DFT results

Crystal	Symmetry	Method	Incompressibility [GPa]
TaScP2	#166	MACE-MPA-0 (machine-learned potential)	121